DFT results

Task: estimate the DFT-r2SCAN result for PtAl2 (I4/mmm, No. 139).
Answer: density of states within about 0.2 eV of the Fermi energy 0.224 states/eV per atom and mean magnitude of the group velocity on the Fermi surface 9.913 10⁵ m/s

Task: estimate the PW91 result for NbZrTa2Si8 (Amm2, No. 38).
Answer: density of states within about 0.4 eV of the Fermi energy 0.412 states/eV per atom